DFT results

amorphous Si$_3$N$_4$ with 4.3×10¹⁴ cm⁻² NH$_2$ and 4.3×10¹⁴ cm⁻² NH, reaction [C5H7O2]* + RuCpEt(CO)2 → [C5H7O2]Ru(C5H5)Et(CO)* + CO (RuCpEt(CO)2 = dicarbonyl(cyclopentadienyl)(ethyl)ruthenium) at a full inhibitor layer of acetylacetone (enol) (bound by Hacac + NH2* → C5H7O2* + NH3; 3.4 per nm²), less one molecule per cell,, 1.16 nm² cell
functional: ωB97M-V//r2SCAN+rVV10
remark: not checked against measurements; an unconfirmed saddle; its edge-sharing tetrahedra may be unusually reactive; one patch of a glass that a learned potential made; the slab has a lower form
ΔE$_{TS}$ (vs. separated reactants): 1.37 eV
E$_a$ from the adsorbed state: 2.30 eV

bare Ru(0001) surface, reaction Ru(tmm)(CO)3 → Ru(tmm)(CO)2* + CO* (Ru(tmm)(CO)3 = tricarbonyl(trimethylenemethane)ruthenium) at a full inhibitor layer of butanethiol (bound by BuSH → C4H9S* + ½ H2; 5.7 per nm²), 1.57 nm² cell
functional: r2SCAN+rVV10
remark: not checked against measurements; the inhibitors move aside, over an unknown barrier; the top may be a constrained point on the way into the layer
ΔE$_{TS}$ (vs. separated reactants): 3.82 eV
shift of the transition-state energy by the inhibitor, inhibited less uninhibited surface, each at its best site: 7.76 eV

bare TiN(100), reaction MoO2Cl2 → MoO2Cl* + Cl* at a full inhibitor layer of HCOOH (bound by HCOOH → CHO2* + ½ H2; 5.6 per nm²), less one molecule per cell,, 1.78 nm² cell
functional: optB88-vdW//r2SCAN+rVV10
remark: not checked against measurements; from a constrained structure, not a true saddle
ΔE$_{TS}$ (vs. separated reactants): -1.94 eV
E$_a$ from the adsorbed state: -0.02 eV
shift of the transition-state energy by the inhibitor, inhibited less uninhibited surface, each at its best site: 1.54 eV

amorphous SiO$_2$ with 4.1 OH per 100 Å² of surface, reaction [C4H7O2]* + Ru(tmm)(CO)3 → [C4H7O2]Ru(tmm)(CO)2* + CO (Ru(tmm)(CO)3 = tricarbonyl(trimethylenemethane)ruthenium) at a full inhibitor layer of butanoic acid (bound by nPrCOOH + OH* → C4H7O2* + H2O; 3.4 per nm²), 1.45 nm² cell
functional: r2SCAN+rVV10
remark: not checked against measurements; an unconfirmed saddle; one patch of a glass that a learned potential made; the slab has a lower form
ΔE$_{TS}$ (vs. separated reactants): 1.35 eV
E$_a$ from the adsorbed state: 2.05 eV

bare W(110) surface, reaction Hf(MeCp)2Me(OMe) → Hf(MeCp)2(OMe)* + Me* (Hf(MeCp)2Me(OMe) = methoxo(methyl)bis(methylcyclopentadienyl)hafnium) at a full inhibitor layer of acetic acid (bound by AcOH → C2H3O2* + ½ H2; 7.4 per nm²), 1.48 nm² cell
functional: rev-vdW-DF2//r2SCAN+rVV10
remark: not checked against measurements; from a constrained structure, not a true saddle
ΔE$_{TS}$ (vs. separated reactants): 6.77 eV
shift of the transition-state energy by the inhibitor, inhibited less uninhibited surface, each at its best site: 9.32 eV

amorphous HfO$_2$ with 6.7 OH per 100 Å² of surface, reaction [C6H6N]* + MoO2Cl2 → Cl* + [C6H6N]MoO2Cl at a full inhibitor layer of aniline (bound by aniline + OH* → C6H6N* + H2O; 4.2 per nm²), less one molecule per cell,, 1.19 nm² cell
functional: optB88-vdW//r2SCAN+rVV10
remark: not checked against measurements; from a constrained structure, not a true saddle; one patch of a glass that a learned potential made; the constraint may raise the top
ΔE$_{TS}$ (vs. separated reactants): -0.14 eV
E$_a$ from the adsorbed state: 1.00 eV

amorphous Al$_2$O$_3$ with 7.2 OH per 100 Å² of surface, reaction O-H* + Hf(MeCp)2Me2 → O-Hf(MeCp)Me2* + MeCpH (Hf(MeCp)2Me2 = dimethylbis(methylcyclopentadienyl)hafnium), 2.22 nm² cell
functional: HSE06-D3(BJ)//r2SCAN+rVV10
remark: r2SCAN+rVV10 missed its lab check on barriers; one patch of a glass that a learned potential made; the slab has a lower form
ΔE$_{TS}$ (vs. separated reactants): -0.26 eV

bare Cu(111) surface, reaction HfCl4 → HfCl3* + Cl* at a full inhibitor layer of CF3COOH (bound by CF3COOH → C2O2F3* + ½ H2; 6.1 per nm²), 1.48 nm² cell
functional: rev-vdW-DF2//r2SCAN+rVV10
remark: not checked against measurements; the inhibitors move aside, over an unknown barrier; the top may be a constrained point on the way into the layer
ΔE$_{TS}$ (vs. separated reactants): 1.88 eV
E$_a$ from the adsorbed state: 2.17 eV
shift of the transition-state energy by the inhibitor, inhibited less uninhibited surface, each at its best site: 2.52 eV

silicon-rich hydrogenated amorphous silicon nitride (SiN:H) with 13% H (modelled as Si52N56H16), reaction Si-N + H2 → Si-H + H-N of one molecule with one Si-N bond, at one 1.85 Å bond picked for a low transition state, with the attacked Si bonded to 4 N, and the leaving N to 3 Si at angles of 110° and 131° to the bond
functional: rev-vdW-DF2 on r2SCAN+rVV10 geometries
remark: barely checked against measurements; the glass is a bond-switching model; probably about 0.2 eV too low, to judge by coupled cluster on molecules
transition-state energy relative to the gas-phase molecule and pristine glass: 1.32 eV
activation energy E$_a$ from the lowest-energy pre-reaction state at the bond: 1.44 eV